First-principles data

| compound | system | method | cell volume per atom [Å³/atom] |
|---|---|---|---|
| A15 vanadium-gallium | non-spin-polarized | DFT-PBE | 13.8 |